First-principles data

* hydroxylated α-cristobalite SiO₂(101) surface with a single-silanol density of 4.9 OH/nm², etch step (*O)3Si(OH) + HF(g) → (*O)2SiF(OH) + *OH (HF breaking the Si-O back bond, with a neighbouring group of the surface as the proton's relay), 1.63 nm² supercell: r2SCAN+rVV10 length of the newly formed Si-F bond in the product 1.60 Å, length of the new O-H bond in the product (shorter of two) 0.96 Å, length of the new O-H bond in the product (longer of two) 0.96 Å
* a-InGaZnO₄, In atom (bonded to 5 O and 1 H; to 6 O without the defect; 2.28 Å from the defect) at an O vacancy holding one H (charge +1; as H on metal; the missing O was bonded to 1 In, 2 Ga and 1 Zn; nearest metals Ga at 1.8 Å, Zn at 2.1 Å, In at 2.3 Å, Ga at 2.3 Å and Ga at 3.4 Å): LAK on r2SCAN geometries (remark: such values missed their lab check, which had only other elements; a learned potential made the glass; the sign means little, as η is near 1) ¹¹⁵In C_Q 250 MHz
* Cl at the fcc Cu Σ13 (320)[001] symmetric tilt boundary, Cu-site substitution at the site of greatest compression, GB area per solute 0.69 nm²: r2SCAN (remark: this method missed its lab check) solute binding energy relative to a substitutional site in bulk Cu, negative if bound -0.98 eV
* germanium, germanium self-interstitial, at the measured lattice, charge +1, spin 1/2, about Cs symmetry, nucleus: Ge with 4 Ge at 2.41 to 2.45 Å, 2.41 Å from the atom with the most spin: r2SCAN on HSE06 geometries (remark: this charge is never the stable one) ∫(ρ↑ − ρ↓) dV over the atom's Voronoi cell 0.050 electrons
* HF₂⁻ attack on a Si(OH)₃-OSi(OH)₃ cluster representing SiO₂ with Si–O bond rupture in aqueous medium, 3 extra explicit H2O, [etchant] = 1 M, associative pathway: PBE0-D3(BJ)/SMD//B3LYP-D4 (remark: this method missed its lab check) Gibbs free energy of the reactant complex relative to the separated reactants at 25 °C -13.8 kJ mol⁻¹, Gibbs free energy of the first transition state (Si-F bond formation and H transfer) relative to the separated reactants at 25 °C 37.5 kJ mol⁻¹, relative Gibbs energy of intermediate 1 (adduct, 25 °C, separated reactants = 0) 20.0 kJ mol⁻¹, ΔG of TS2 vs. separated reactants (H transfer, 25 °C) 30.0 kJ mol⁻¹, Gibbs energy ΔG of the 2nd intermediate (addition complex) relative to the infinitely separated reactants at 25 °C 28.1 kJ mol⁻¹, G(TS3, Si-O breaking) − ΣG(isolated reactants) at 25 °C 36.2 kJ mol⁻¹
* amorphous multicomponent oxide with In, Ga and Zn cations in a mole ratio of 4:2:3, O atom (bonded to 1 In, 1 Ga and 2 Zn; 2.95 Å from the defect) at an O vacancy holding one H (charge +1; as H on metal; the missing O was bonded to 2 In and 1 Ga; nearest metals Ga at 1.7 Å, In at 2.2 Å, In at 2.3 Å, Zn at 2.7 Å and Zn at 3.5 Å): LAK on r2SCAN geometries (remark: such values missed their lab check; a learned potential made the glass; the sign means little, as η is near 1) C_Q(¹⁷O) -3.77 MHz
* amorphous In-Ga oxide (In:Ga = 3:1), O atom (bonded to 4 In; 3.20 Å from the defect) at an O vacancy (charge 0; the missing O was bonded to 3 In and 1 Ga; nearest metals In at 1.9 Å, In at 2.2 Å, In at 2.5 Å, Ga at 3.1 Å and Ga at 3.5 Å): r2SCAN (remark: not checked against measurements; a learned potential made the glass; it may ionize in a larger cell; includes a lasting rearrangement of the glass; with the core hole its sign may differ) O 1s binding energy shift without final-state effects, relative to the O average in the defect-free film 0.03 eV, O 1s BE shift (initial state only, same atom, defective minus pristine) -0.17 eV
* nickel monosilicide in Pnma, no. 62, MnP structure with b < a < c, under (100) biaxial tension, equal in-plane strains, zero out-of-plane normal stress: r2SCAN strain energy at 7% biaxial strain 82.1 meV per atom, strain energy at 7.2% biaxial strain 86.7 meV per atom, strain energy at 7.5% biaxial strain 91.1 meV per atom, strain energy at 8% biaxial strain 99.2 meV per atom
* amorphous Ga-Zn mixed oxide with a molar Ga-to-Zn ratio of 1:1, O atom (bonded to 2 Ga and 2 Zn; 2.71 Å from the defect) at an O vacancy holding one H (charge +1; as H on metal; the missing O was bonded to 2 Ga and 1 Zn; nearest metals Zn at 1.9 Å, Ga at 2.1 Å, Ga at 2.2 Å, Ga at 3.2 Å and Zn at 3.2 Å): r2SCAN (remark: not checked against measurements; a learned potential made the glass; without the cell's charged background, about 0.2 eV higher per unit of positive charge; with the core hole its sign may differ) O 1s binding energy shift without final-state effects, relative to the O average in the defect-free film 0.49 eV, O 1s BE shift (initial state only, same atom, defective minus pristine) -0.32 eV
* β-Si₃N₄(0001) with OH at 6.0 × 10¹⁴ cm⁻² and NH at 6.0 × 10¹⁴ cm⁻², ordered monolayer of the silanetriol C6H8O3Si (O-H* + R-Si(OH)3 → O-Si(OH)2R* + H2O, R = phenyl), areal density 2 nm⁻², 1-molecule supercell: rev-vdW-DF2 (remark: this kind of calculation missed its lab check; such tilts were far too large; the silanes aren't cross-linked) tail tilt angle θ from the surface normal 59 °
* substitutional Cu on the W site in amorphous W₃₉Si₂₃N₃₈, mean across local environments, one per site: PBEsol on r2SCAN geometries (remark: not checked against measurements; a learned potential made the glass) site-substitution energy against elemental bulk Cu and W 0.56 eV
* the gas-phase reaction ZrCl4(PMe3) → ZrCl4 + PMe3: a collision-limit estimate on r2SCAN-D4//PBE0-D3(BJ) (remark: not checked against measurements) log10 of an upper bound on the high-pressure rate constant in s⁻¹ at 200 °C 7.5, log10 of an upper bound on the high-pressure rate constant in s⁻¹ at 300 °C 9.4, log10 of an upper bound on the high-pressure rate constant in s⁻¹ at 400 °C 10.7
* *SiCl₃I → *SiCl₂I + *Cl on NbSi₂(101̄2) (Si-terminated): r2SCAN+rVV10//rev-vdW-DF2 (remark: the same calculation in rev-vdW-DF2 missed its lab check; further bonds break past the saddle) forward activation barrier from the adsorbed reactant 0.72 eV, ETS relative to the gas-phase reactant 0.17 eV
* bare bixbyite In2O3(111), C atom (in C2H3O2; bonded to 3 H and C) of reacted acetic acid (split into C2H3O2 (on In) and H (on O)), coverage 0.56 per nm²: r2SCAN+rVV10 (remark: other products may be lower) r(C-H) 1.09 Å, r(C-C) 1.50 Å, height above the topmost non-hydrogen atom of the adsorbate-free surface 2.7 Å
* 4H-SiC in P63mc, B on C's site next to B on C's site, 4H polytype, charge -1, spin 1/2, on the quasi-cubic site of C and the quasi-cubic site of C, about Cs symmetry, nucleus: Si with 3 C at 1.89 to 1.90 Å and 1 B at 1.92 Å, 1.92 Å from the atom with the most spin, mean of 2 alike: PBEsol on HSE06 geometries (remark: the isotropic part lacks core polarization) isotropic ²⁹Si hyperfine parameter A_iso 9.55 MHz, b(²⁹Si) (A∥ = a + 2b) 0.22 MHz
* amorphous multicomponent oxide with In, Ga and Zn cations in a mole ratio of 3:1:2, O atom (neighbours Ga at 1.83 Å (which has 4 O), Zn at 1.98 Å (4 O), In at 2.16 Å (5 O), In at 2.57 Å (5 O); 3.87 Å from the defect) at an O vacancy (charge +2; the missing O was bonded to 3 In and 1 Zn; nearest metals Zn at 1.9 Å, In at 2.3 Å, In at 2.4 Å, In at 2.6 Å and In at 3.4 Å): HSE06 on r2SCAN geometries (remark: such values missed their lab check; a learned potential made the glass; includes a lasting rearrangement of the glass) C_Q(¹⁷O) -3.94 MHz, quadrupolar asymmetry parameter ηQ 0.49
* transition state of the gas-phase reaction CH3CH2OH + Si(OH)3(Si(OH)3) → SiH(OH)3 + Si(OH)3(OCH2CH3), singlet path; second reactant: a molecular model of an oxygen vacancy, which is an Si-Si bond; surface modeled: silica: ωB97X-D3(BJ) r(H–O) for the bond being broken 1.00 Å, H-O Mayer bond order (breaking bond) 0.78, breaking Si-Si bond distance 2.82 Å, MBO of the breaking Si–Si bond 0.59, H···Si separation in the nascent bond 2.31 Å, Mayer bond order of the developing hydrogen–silicon bond 0.19
* a free-standing (001) film of 6 cation layers cut from polar orthorhombic (Pca21) Hf0.5Zr0.5O2, polar axis c, Hf and Zr in alternate planes, with 4 H2O taken up on each face per 26 Å² cell, faces named by its polarization as cut: PBEsol on r2SCAN+rVV10 geometries (remark: not checked against measurements; the film left that phase as it relaxed, and what it became depends on the search; some molecules are loosely bound and turn easily; sensitive to the arrangement of H) E_vac(P+ face) − E_vac(P− face) 0.01 eV
* aqueous conversion of [Ag(C2O4)(H2O)2]⁻ (roughly tetrahedral, singlet, ligand bound by 2 carboxyl O) to [Ag(C2O4)(H2O)]⁻ (T-shaped, singlet, ligand bound by 2 carboxyl O), balanced by liquid water; ligand, in any protonation state: oxalate: PBE0-D3(BJ)/SMD//B3LYP-D4 with no outer waters (remark: not checked against measurements) standard free energy change ΔG° at 25 °C -1.0 kJ mol⁻¹
* amorphous In-Ga mixed oxide with a molar In-to-Ga ratio of 1:1, In atom (neighbours O at 2.08, 2.14, 2.26, 2.33 and 2.41 Å; H at 1.78 Å; nearest metal Ga at 2.92 Å; 1.78 Å from the defect) at interstitial H (charge -1; as H on metal; nearest metals In at 1.8 Å, Ga at 2.1 Å, In at 2.3 Å, Ga at 3.3 Å and In at 3.4 Å): r2SCAN ΔSCF (remark: not checked against measurements; a learned potential made the glass; usually not the lowest form at this charge; without the cell's charged background, about 0.2 eV higher per unit of positive charge) In 3d chemical shift in binding energy, referenced to the average of all In sites in the defect-free film -0.46 eV
* the aqueous cleavage of the Hf-O bond of Hf(OH)3-OTi(OH)3 (a cluster model of doped or mixed HfO2) by H3PO4, 3 further explicit waters, etchant at 1 mol/L, a path on which the metal first binds the new group: LC-ωPBE-D3(BJ)/SMD//B3LYP-D4 (remark: this method missed its lab check; the metal has fewer neighbors than in many solids, so may react far more easily than its film; the metal may hold too few waters; ωB97M-V's barriers on metals are below measured ones; forms with a further bridge, which can be much lower, were left out) largest free energy barrier at 25 °C measured from the reactants or any preceding minimum 81.1 kJ mol⁻¹, log10 of the per-bond transition state theory rate in s⁻¹ at 25 °C in 1 M etchant -1.4
* pristine ruthenium (0001) substrate, Cl atom (bonded to 3 Ru of the surface) of the adsorbed product of the step BCl3 → BCl2* + Cl*, coverage 0.99 × 10¹⁴ cm⁻²: RPBE ΔSCF on r2SCAN+rVV10 geometries (remark: not checked against measurements; the product may have lower forms) BE(Cl 2p3/2) + Φ(adsorbate-free surface) − BE(Cl 2p3/2, Cl bonded to B in BCl₃ gas) -2.86 eV
* Cu₂As in P4/nmm, no. 129: RPBE (remark: not checked against measurements) ballistic-limit conductance per cross-sectional area, current crossing the (001) plane 0.623 ×10¹⁵ S/m², ballistic-limit conductance per cross-sectional area, current crossing the (100) plane 0.745 ×10¹⁵ S/m², ballistic-limit conductance per cross-sectional area, current crossing the (110) plane 0.743 ×10¹⁵ S/m², ballistic-limit conductance per cross-sectional area, current crossing the (101) plane 0.703 ×10¹⁵ S/m², ballistic-limit conductance per cross-sectional area, current crossing the (111) plane 0.724 ×10¹⁵ S/m², average Sharvin conductance per unit area over all plane orientations 0.708 ×10¹⁵ S/m²
* silicon, hydrogen at an interstitial site next to a substitutional antimony dopant, charge 0, C3v symmetry, local vibrational mode: the 2nd highest of 2, a bend or wag of H across its bond to Si, 2-fold degenerate: HSE06 at r2SCAN's lattice harmonic frequency calculated in the 64-atom host supercell with one k-point 840 1/cm
* V_O in TaN(001)/a-HfO₂/TaN(001) with 4.8×10¹⁴ cm⁻² extra O, 2.0 Å from the terminating plane of the electrode at interface 2, local bonding 2 Hf + 1 Ta, density per area 8.0×10¹³ cm⁻²: HSE06 (remark: one site in one model; the defect moves or rebonds away from this site; not checked against measurements) defect formation energy at the electrode Fermi level, referenced to O₂ molecules 4.77 eV, oxygen scavenging energy of this site, with the O filling an existing N vacancy of the electrode (negative = favorable) 3.22 eV, relocation energy of oxygen from this site to the nearest interface (negative if favorable) 2.23 eV
* single rhodium atom on free-standing graphene with a C monovacancy under a 6% biaxial tensile strain: RPBE on r2SCAN+rVV10 geometries (remark: the same calculation in r2SCAN+rVV10 missed its lab check) Eb at the lowest-energy site, relative to the free atom (positive = bound) 8.59 eV, relative energy of the permeation transition state (reference: isolated atom) -7.01 eV, energy of the lowest-energy site referenced to the adatom on the pristine sheet -7.06 eV, relative energy of the pass-through transition state (zero: adatom on pristine sheet) -5.48 eV
* bare C54-TiSi2(001), F atom (bonded to Ti of the surface; one of 2 alike) of reacted F2 (split into 2 × F (on Ti)), coverage 0.64 per nm²: r2SCAN on r2SCAN+rVV10 geometries (remark: the thin slab distorts; the surface is metastable, as it has a lower form; other products may be lower) net Bader charge of the fluorine atom in the ground state -0.68 e, Bader charge on F in the core-hole state, including the charge of the hole -0.01 e, number of electrons gained by the adsorbate on core-hole formation from Bader analysis, which overestimates the charge transfer 0.34
* dissociation of SeOBr₂ into SeOBr and Br in the gas phase: r2SCAN-D4//ωB97X-D3(BJ) (remark: not checked against measurements) bond dissociation energy at 0 K 1.80 eV
* adsorbed MoF₂ on Mo(110): rev-vdW-DF2 (remark: this method missed its lab check) E_f [reference phases: Mo(s), HF(g), H₂(g)] -1.92 eV
* indium antimonide, cobalt substitutional on indium: HSE06 (remark: this charge state isn't settled) dNN(Co–Sb) at q = -1 2.65 Å, Δr(Co) from the lattice site, q = -1 0.07 Å
* gas-phase ion-pair formation e⁻ + ZnMe(CH2SiMe3) → ZnMe⁻ + CH2SiMe3⁺ (rearranged) + e⁻: B2GP-PLYP-D3(BJ)//ωB97X-D3(BJ) (remark: not checked against measurements) thermochemical threshold at 0 K 8.86 eV
* exit-channel complex of the gas-phase MoO₂F₂ + AlCl₃ → MoO₂ClF + AlCl₂F ligand exchange, singlet state: PBE0-D3(BJ)//ωB97X-D3(BJ) (remark: not checked against measurements) relative enthalpy at 298 K (vs. separated reactants) -128.6 kJ mol⁻¹